ScAuAg, (110)-oriented film, about 7 Å thick, with Pd for the outermost Ag; DFT (r2SCAN); WF: 3.9 eV
MnCoGa (110) surface in I4mm, No. 107, 4.2 Å film; DFT (r2SCAN); WF: 4.8 eV